First-principles data

amorphous indium gallium zinc oxide with an atomic ratio of In:Ga:Zn = 3:2:1, O atom (bonded to 2 In and 1 Ga; 3.26 Å from the defect) at an O vacancy holding one H (charge +1; as H on metal; the missing O was bonded to 3 In; nearest metals In at 2.0 Å, In at 2.5 Å, In at 3.2 Å, In at 3.3 Å and Ga at 3.5 Å) by r2SCAN meta-GGA (remark: not checked against measurements; a learned potential made the glass; without the cell's charged background, about 0.2 eV higher per unit of positive charge; with the core hole its sign may differ) → initial-state O 1s core-level shift (CLS) from the mean O binding energy in the defect-free film 0.02 eV, initial-state O 1s core-level binding energy shift relative to the same atom in the defect-free structure -0.06 eV
the second transition state in the aqueous cleavage of the Si-N bond of Si(NH2)2(OH)-NHSiH3 (a cluster model of silicon nitride) by F⁻, no further explicit waters, etchant at 1 mol/L, associative path; at this point: Si-N breaks and H transfer by B3LYP-D4/C-PCM → distance between the central Si and the leaving N 2.633 angstrom, imag. freq. (abs. value) 184 cm-1